Simulation summary

R3m InGaZnO₄ with I substituted for 1.56% of the O atoms (7.7×10²⁰ cm⁻³), Ga, Zn in separate layers, ordered array of neutral dopants, site adjacent to 1 Ga and 3 Zn atoms, undoped-host r2SCAN cell, SOC off
functional: r²SCAN
remark: not checked against measurements
doping-induced shift of the lowest VBM-derived level: -0.196 eV
Bloch spectral weight of the lowest level of the split VBM: 25 %
doping shift ΔE_v of the second-lowest-energy component of the split VB edge: 0.002 eV
spectral weight of the second-lowest sublevel of the split valence band edge: 59 %

heavily P-doped γ-InSe (R3m), [P] = 5.3×10²⁰ cm⁻³ (3.12% of Se sites), bulk van der Waals crystal, ordered neutral dopants on the site next to 3 In in the layer's lower half along z, lattice fixed at undoped-host r2SCAN+rVV10 values, 3m site, without spin-orbit coupling
functional: LAK on r2SCAN+rVV10 geometries
remark: not checked against measurements; another form is close in energy, and other methods may prefer it
doping-induced shift of the lowest VBM-derived level: -0.515 eV
Bloch spectral weight of the lowest level of the split VBM: 9 %
doping shift ΔE_v of the second-lowest-energy component of the split VB edge: 0.134 eV
spectral weight of the second-lowest sublevel of the split valence band edge: 90 %

β-Ga2O3 (C2/m) with As on 1.67% of the Ga sites (6.3×10²⁰ cm⁻³), periodic array of neutral dopants, site beside 6 O, at the undoped r2SCAN lattice, site symmetry m, no spin-orbit coupling
functional: LAK on r2SCAN geometries
remark: not checked against measurements; another form is close in energy, and other methods may prefer it
doping-induced shift of the lowest VBM-derived level: -0.119 eV
Bloch spectral weight of the lowest level of the split VBM: 10 %
doping shift ΔE_v of the second-lowest-energy component of the split VB edge: -0.004 eV
spectral weight of the second-lowest sublevel of the split valence band edge: 87 %

3C-SiC (F-43m) containing 3.0×10²¹ cm⁻³ of substitutional Pb_C (6.25% of the C sublattice), regularly spaced neutral dopants, constrained to the pristine r2SCAN cell, no SO coupling
functional: HSE06 on r2SCAN geometries
remark: not checked against measurements; the doped cell is a semimetal; the valence band edge is ill-defined
doping-induced shift of the lowest VBM-derived level: -0.632 eV
Bloch spectral weight of the lowest level of the split VBM: 61 %
doping shift ΔE_v of the second-lowest-energy component of the split VB edge: 1.473 eV
spectral weight of the second-lowest sublevel of the split valence band edge: 31 %

Cd-doped BP (F-43m, 6.25% of B sites substituted, 2.7×10²¹ cm⁻³), regularly spaced neutral dopants, constrained to the pristine r2SCAN cell, no SO coupling
functional: HSE06 on r2SCAN geometries
remark: not checked against measurements; its carriers are neither clearly free nor bound; the valence band edge is ill-defined
doping-induced shift of the lowest VBM-derived level: -1.097 eV
Bloch spectral weight of the lowest level of the split VBM: 34 %
doping shift ΔE_v of the second-lowest-energy component of the split VB edge: 0.822 eV
spectral weight of the second-lowest sublevel of the split valence band edge: 58 %

Sn-doped 2H-MoSe₂ (P63/mmc) with 4.17% of Mo sites substituted (6.7×10²⁰ cm⁻³), layered bulk crystal, periodic neutral dopants, pristine r2SCAN+rVV10 cell, no SOC
functional: r2SCAN on r2SCAN+rVV10 geometries
remark: not checked against measurements
doping-induced energy shift of the lowest VBM sublevel, minority spin: -0.278 eV
minority-spin spectral weight of the lowest level of the split valence band edge: 22 %
doping-induced valence-band-edge shift ΔE_v for the second-lowest split component (minority spin): -0.047 eV
VBM spectral weight in the second lowest of its split levels (minority spin): 65 %

MgZnO₂ (Pmc2₁) with Cl replacing 1.56% of the O atoms, a dopant density of 6.6×10²⁰ cm⁻³, ordered alloy, periodic array of neutral dopants, site beside 2 Mg and 2 Zn, at the undoped r2SCAN lattice, site symmetry m, no spin-orbit coupling
functional: LAK on r2SCAN geometries
remark: not checked against measurements; another form is close in energy, and other methods may prefer it
doping-induced shift of the lowest VBM-derived level: -0.052 eV
Bloch spectral weight of the lowest level of the split VBM: 32 %
doping shift ΔE_v of the second-lowest-energy component of the split VB edge: 0.021 eV
spectral weight of the second-lowest sublevel of the split valence band edge: 58 %

Zn₂SnO₄ (P₄₁₂₂) with 6.25% of the Zn sites occupied by Hf (1.5×10²¹ cm⁻³), ordered neutral dopants, site CN = 6 (O neighbors), undoped-host lattice (r2SCAN), site sym. 2, w/o SOC
functional: LAK on r2SCAN geometries
remark: not checked against measurements; another form is close in energy, and other methods may prefer it
doping-induced shift of the lowest VBM-derived level: -0.445 eV
Bloch spectral weight of the lowest level of the split VBM: 11 %
doping shift ΔE_v of the second-lowest-energy component of the split VB edge: -0.103 eV
spectral weight of the second-lowest sublevel of the split valence band edge: 46 %
shift of the third-lowest valence-band-edge sublevel upon doping: 0.052 eV
percentage spectral weight of the third-lowest split VBM level: 27 %